First-principles data

With ωB97M-V//ωB97X-D3(BJ), we obtain for the gas-phase oxidative addition CoCp(CO) + NH3 → CoH(NH2)Cp(CO) (remark: this method missed its lab check on activation energies) a TS enthalpy relative to isolated reactants (triplet surface, T = 298 K) of 132.3 kJ mol⁻¹. With harmonic transition-state theory on rev-vdW-DF2, we obtain for O–P bond scission of PO* to O* + P* over the Al/Ir termination of IrAl(110) (remark: this method missed its lab check on barriers) a log10 of the rate constant of the forward reaction in s⁻¹ at 200 °C of 7.0, a log10 of the rate constant of the forward reaction in s⁻¹ at 300 °C of 8.1, a log10 of the rate constant of the forward reaction in s⁻¹ at 400 °C of 8.8 and a lg(k_rev/s⁻¹) at 300 °C, site-normalised, unit coverages of 7.7. Calculations on Ta on Si's site in 4H-SiC in P63mc (on the quasi-cubic site of Si, net spin 0 μB at charge +1 and 1 μB at charge 0) with r2SCAN (remark: such values missed their lab check) yield a spectral width of the emission at T = 0 K (h⁺ capture, initial q = 0) of 0.32 eV. With LAK, we obtain for F_O in the TiN(001)/m-ZrO2(010)/TiN(001) stack with 5.5 excess O per nm² (2.0 Å from the electrode's outer plane at interface 1, at a site bonded to 1 Ti + 2 Zr, 9.2×10¹³ per cm²) (remark: one site in one model) a number of electrons the electrode gains from the defect, from Bader analysis of 0.36 and a net atomic charge of F from Bader analysis of -0.81 e.